[PBEsol] Al2NP in R-3m: elastic Debye temperature = 554.2 K
[TPSS] TaN in P-62m, neutral Ta vacancy (3-fold site), 36-atom cell: density of states within about 0.4 eV of the Fermi level = 0.211 states/eV per atom
[HSE06] Mo4SeS3Te4, ultrathin sheet: calculated band gap = 1.77 eV
[HSE06] zinc-blende CdS in F-43m: calculated band gap = 2.08 eV; vs measured: band gap 2.5 eV (β, zincblende)
[PBE] ZrVC2 in R-3m, (10-10) surface, 3.6 Å film: work function = 3.06 eV
[HSE06@PBE] GeSi2N4 (010) in P21/m, 7.5 Å film: calculated band gap = 2.11 eV
[HSE06@PBE] W2Mo2S5Se3 in Cm, ultrathin sheet, 1 layer (remark: doubtful): electron affinity = 3.31 eV
[PBEsol] Ag (0001) in R-3m, 7.1 Å film: density of states within about 0.2 eV of the Fermi level = 0.299 states/eV per atom
[MACE-MPA-0 (machine-learned potential)] TaNb2Ru9 in P-3m1: lowest optical phonon at the zone centre (negative if imaginary) = 48.60 cm⁻¹
[PBEsol] NdRh2Si2 (100) in I4/mmm, 4.1 Å film: surface energy = 2.02 J/m²
[LDA] K2ClBr in R-3m, selenium atom occupying a chlorine lattice site, 25% Se: lattice constant a = 4.489 Å, lattice constant c = 21.30 Å, mean distance from the doped site to its 6 nearest neighbours = 3.164 Å, change in volume per atom = 2.438 %
[Stillinger-Weber (force field)] Cd2ZnS2Se in P3m1: volume = 24.2 Å³ per atom
[HSEsol] Si2GeSn in P3m1: calculated band gap = 0.33 eV
[PBEsol] HfTi3O8 in P2, niobium atom occupying a titanium lattice site (site 2 of 3), 1 in 6: substitution energy = 1.56 eV
[LDA] Hg2PBr in R3m: volume = 28.1 Å³ per atom
[SevenNet-0+D3(BJ) (machine-learned potential)] Sc4Zr2TiO12 in R-3: volume = 11.6 Å³ per atom
[r²SCAN] Cu2CdTiS4 in I-42m, neutral titanium self-interstitial, 32-atom cell, from the pure elements (remark: doubtful: it includes the strain energy of another functional's geometry): formation energy = 0.60 eV
[HSEsol] Al2CS (11-20) in R3m, 3.5 Å film: ionization energy = 5.46 eV
[r2SCAN+rVV10] LiOsO3 (11-20) in R-3c, 7.6 Å film: work function = 5.27 eV
[PBE+D3] GaAlBi2 (11-20) in P3m1, 4.5 Å film (remark: doubtful: it includes the strain energy of another functional's geometry): surface energy = 0.43 J/m²
[PBE] rock-salt LuSe (110), 15.9 Å film: mean distance to the nearest neighbour = 2.787 Å, distance between the film's outermost nuclei = 14.22 Å, shortest distance between two atoms = 2.729 Å
[PBE] Ga4ScAlAs6 in Cm, neutral interstitial hydrogen, 36-atom cell: largest shift of a host atom = 0.357 Å
[LDA+U] hexagonal Gd2O3 in P-3m1, (0001) surface, 11.7 Å film: magnetic moment = 2.80 μB per atom
[PBE] fluorite-type PtSn2, neutral tin vacancy, 24-atom cell (remark: doubtful): density of states within about 0.4 eV of the Fermi level = 0.386 states/eV per atom